Mg-doped polar orthorhombic Hf0.5Zr0.5O2 (Pca2₁) with Mg on 6.25% of cation sites and charge-compensating vacancies on 3.12% of O sites ((111)-oriented film, ε = -2% (biaxial), one Hf15Zr15Mg2O62 special quasirandom structure, monodomain, x1 along the long cell axis, x3 along P referenced to fluorite) was studied in r2SCAN+rVV10 (remark: not checked against measurements), where its elastic constant C44 equals 78 GPa, its elastic constant C55 equals 83 GPa and its elastic constant C66 equals 101 GPa.